First-principles data

PBE0-D3(BJ)/SMD//B3LYP-D4 run on aqueous Si(OH)₃-CH₂SiH₃ + OH⁻ reaction (Si-C bond broken, SiC or SiCO cluster model), 1 further explicit water, etchant at 1 mol/L, associative path (remark: this method missed its lab check; the change with temperature is unreliable; with so few waters the separated reactants lie too high, so the etchant seems too reactive) finished: log10 of the Eyring rate constant per bond (s⁻¹) at 80 °C and 1 M etchant = -0.8
PBEsol run on Al₃V (I4/mmm), random distribution of Al on the V sublattice, D022 structure, 6.2 per 100 lattice sites, or 25% of the V sites finished: rms displacement u_rms of atoms from their lattice sites = 0.08 Å, largest principal strain against the perfect crystal at equal volume (in any cell, uncertain by up to 2 points) = 2.1 %
r2SCAN+rVV10 run on amorphous SiBCN with 8% H (modelled as Si28B24N54C8H10), one N2 molecule, at one cell's lowest site, centred 3 Å from the nearest atom of the undisturbed glass, closest contact N to H 2.62 Å, at rest (remark: the glass is a bond-switching model; for the intact gas, which may also react with the glass) finished: atoms-in-molecules (AIM) net molecular charge = -0.04 e, molecular bond length d = 1.111 Å, maximum displacement d_max of any glass atom = 0.02 Å, strain energy of the glass network = 0.01 eV
rev-vdW-DF2 run on an adlayer of SiF on Si-terminated TaSi2(10-12), 1.53 nm² cell (remark: not checked against measurements; the surface itself rearranges) finished: adsorbate formation energy, averaged over all adsorbates at 11.8/nm², with respect to HF(g), SiH₄(g) and H₂(g) = -1.28 eV, adsorbate formation energy, averaged over all adsorbates at 13.1/nm², with respect to HF(g), SiH₄(g) and H₂(g) = -1.17 eV
PBEsol ΔSCF on r2SCAN+rVV10 geometries run on bare (110) face of RuAl, N atom (bonded to 2 C and Si, and to Ru of the surface) of intact adsorbed SiH3(NMe2), coverage 1.00 per nm² (remark: its lab check passed, but had no case like this; at best metastable, as a reacted form is lower) finished: binding energy of the N 1s photoemission line (zero at the Fermi level, calibrated using one measured line) = 399.66 eV
scalar-relativistic ωB97M-V run on Bi–Bi pair (neutral atoms, isolated), lowest electronic state found, classical scattering by the repulsive part of the potential, by centre-of-mass energy (remark: not checked against measurements) finished: elastic momentum-transfer cross section Qm at 100 eV = 6.56 Å², elastic momentum-transfer cross section Qm at 300 eV = 4.39 Å², elastic momentum-transfer cross section Qm at 1000 eV = 2.62 Å², elastic momentum-transfer cross section Qm at 3000 eV = 1.49 Å²
CCSD(T)//ωB97X-D3(BJ) run on abstraction reaction In(CH₃)₃ + OH → In(CH₂)(CH₃)₂ + H₂O in the gas phase (remark: the same calculation in ωB97M-V missed its lab check on activation energies; its basis overbinds saddles with such heavy atoms, so the barrier is probably too low) finished: enthalpy of activation at 298 K (doublet pathway, from separated reactants) = -61.0 kJ/mol
r2SCAN+rVV10 run on freestanding (011)-oriented Hf₀.₅Zr₀.₅O₂ thin film 8 cation layers thick, cut from the ferroelectric orthorhombic Pca2_1 phase, polar axis c, Hf and Zr in alternate planes, at -1.5% biaxial strain, bare, faces named by its polarization as cut (remark: not checked against measurements; the film left that phase as it relaxed, and what it became depends on the search) finished: separation of cation layers 7 and 8 (layer 1 at the face with positive polarization charge) = 1.181 Å
LDA run on layered hexagonal (held flat) AlN with Mg on 16.7% of the cation sites and Ti on 16.7% of the cation sites, stress-free, one quasi-random Al32Mg8Ti8N48 cell (remark: not checked against measurements) finished: cell length a = 3.348 Å, lattice constant c = 4.142 Å
rev-vdW-DF2 run on HCOOH on O-precovered Mo(110) (10.7 O/nm²), 1.12 nm² cell (remark: the layer rearranges into a lower form than its reference) finished: sum of net atomic Bader charges over the adsorbate = 0.05 e, ΔWF on adsorption = -0.81 eV, ω_max of the adsorbate (harmonic) = 3053 cm-1
r2SCAN + T-matrix and Boltzmann transport run on AlN, substitutional P on the N site, charge +1, 1 unpaired electron, no free-carrier scattering, averaged over directions (remark: this method missed its lab check on dopants that give free carriers; the defect's scattering is probably a little low; leaves out scattering by the defect's spin or reorientation) finished: defect concentration for a 10% reduction in lattice thermal conductivity at room temperature = 2e+18 per cm³, defect concentration for a 50% reduction in lattice thermal conductivity at room temperature = 3.5e+19 per cm³
harmonic transition-state theory on RPBE//rev-vdW-DF2 run on the reaction CNH* → NH* + C* on Si-terminated tetragonal WSi2(112) (remark: the surface itself rearranges; the barrier may be too low, as DFT didn't follow the whole path) finished: log10(k1/s⁻¹), forward step, T = 200 °C = 4.0, log10(k1/s⁻¹), forward step, T = 300 °C = 5.7, log10(k1/s⁻¹), forward step, T = 400 °C = 6.9, log10 kb (s⁻¹ per site, unit coverages) at 300 °C = 2.9
PBE0-D3(BJ)//ωB97X-D3(BJ) run on gas-phase dissociative ionization e⁻ + TiCl3(NEt2) → TiCl2(NEt2) + Cl⁺ + 2 e⁻ (remark: not checked against measurements) finished: thermochemical onset at 0 K = 17.10 eV
HSE06 ΔSCF on r2SCAN geometries run on amorphous In-Zn oxide (In:Zn = 1:2), defect-free, quenched sample 2 (remark: such values missed their lab check; a learned potential made the glass) finished: change in the mean O 1s − In 3d binding energy difference relative to crystalline In₂O₃ = 0.01 eV, change in the mean O 1s − Zn 2p binding energy difference relative to crystalline ZnO = -0.46 eV
PBEsol + non-self-consistent spin-orbit coupling on rescaled r2SCAN geometries run on RhAl (Pm-3m), isolated 1.8 nm thick (111) slab, 21 atomic layers, both faces Al-terminated finished: N(EF) = 0.315 states/(eV atom)
PBEsol on HSE06 geometries run on 4H-SiC, substitutional Ge on the Si site adjacent to a C vacancy, 4H polytype, charge -1, spin 1/2, on the hexagonal site of C and the hexagonal site of Si, about C1 symmetry, nucleus: Si with 3 C at 1.91 to 2.02 Å and 1 Si at 2.56 Å, 2.96 Å from the atom with the most spin (remark: the isotropic part lacks core polarization) finished: isotropic hyperfine interaction with the ²⁹Si nucleus = 2.80 MHz, ²⁹Si anisotropic HFCC A_aniso (A∥ = A_iso + 2A_aniso) = -1.89 MHz